First-principles data

[DFT-PBEsol] Ge3Si5C4 in Pm: density of states within about 0.4 eV of the Fermi level = 0.181 states/eV per atom
[DFT-r2SCAN] NiCu2Se3 in P-6m2: density of states within about 0.4 eV of the Fermi level = 0.580 states/eV per atom, spin polarisation near the Fermi level = -40.34 %, largest spin moment on one atom = 0.844 μB
[DFT-PBE] Ni3Pd3Co2Ge8 in Pm, (100) in-plane biaxial strain of +0.8%: density of states within about 0.4 eV of the Fermi level = 0.385 states/eV per atom, energy relative to the unstrained cell = 0.992 meV/atom, mean in-plane stress, positive in tension = 1.238 GPa
[DFT-PBE] In3Na5O4 in Pmm2, -0.5% uniaxial strain along [010] (remark: doubtful): density of states within about 0.4 eV of the Fermi level = 0.127 states/eV per atom